When Ga-doped wurtzite Al₀.₆₇Sc₀.₃₃N with Ga on 8.33% of cation sites (ε = +3% (biaxial), (0001) film, Al₂₈Sc₁₆Ga₄N₄₈ SQS supercell, collective wurtzite-to-wurtzite inversion via the layered-hexagonal geometry) is calculated with HSE06 on r2SCAN+rVV10 geometries (remark: not checked against measurements), the ferroelectric switching barrier is 84.2 meV per formula unit.
When strontium on the yttrium site (Sr_Y) in C-type yttrium(III) oxide (Wyckoff 8a site, 6-fold coordinated by O, mean neighbour distance 2.28 Å) is calculated with DD-RSH-CAM (remark: a lower state may be missing; the carriers may be the host's own; a charge may not be stable; the host's gap may be too wide; this method missed its lab check), the (+1/0) charge transition level above the VBM is 1.12 eV and the (+1/0) charge transition level below the CBM is 5.97 eV.